Calculated properties

Calculations on LiSbO2 in Pmma (+3% biaxial strain in the (001) plane) with DFT (PBE) yield a volume per atom of 14.7 A^3/atom.